amorphous InGaZnO4 of low density (4.75 g/cm³), H atom (neighbours In at 2.30 Å (which has 5 O); nearest O at 2.24 and 2.29 Å) with the most spin in its sphere at interstitial H (charge 0; as H on metal; nearest metals In at 2.3 Å, In at 2.5 Å, In at 2.6 Å, Ga at 2.7 Å and In at 2.8 Å) | LAK on r2SCAN geometries (remark: a learned potential made the glass; the structure isn't a minimum in HSE06; this form is never the stable one in HSE06) | isotropic ¹H HFCC 1154 MHz | smallest-magnitude principal value of the ¹H hyperfine tensor 1150 MHz | intermediate-magnitude principal value of the ¹H hyperfine tensor 1154 MHz | largest-magnitude principal value of the ¹H hyperfine tensor 1157 MHz